{"compound": "gas-phase reaction CH3N(CH3)CCH → CH3NCCH + CH3", "method": "PBE0-D3(BJ)", "reaction enthalpy at 298 K [kJ/mol]": 265.4, "reaction entropy at 298 K and 1 bar [J/(mol K)]": 172}